Computed values

PBEsol predicts that SrHOBr (space group P6₃mc) has a V/N of 19.5 Å3/atom. r2SCAN+rVV10 gives V substituting for Fe in cubic BaFeO3 (space group Pm-3m) (1 in 7) a density of states within about 0.4 eV of the Fermi energy of 0.141 states/eV per atom, a spin polarisation in the vicinity of the Fermi level of 40.09 %, a net spin magnetisation per cell of 24.97 μ_B and a maximum spin magnetic moment on a single atom of 3.489 μ_B. HSE06 gives ordered Ba₀.₅Ca₁.₅Ge (110) (space group Pmc2₁) (slab thickness = 13.0 Å) a mean distance to the closest neighbouring atom of 3.073 Å, an extent of the slab's atomic coordinates along the surface normal of 12.47 Å and a shortest interatomic contact of 2.946 Å. r2SCAN gives a substitutional phosphorus impurity at the nitrogen site (P_{N}) (site 1 of 4) in Ti₅HfN₄O₆ (space group Cm) (sublattice concentration 1/12) a substitutional energy of 2.99 eV.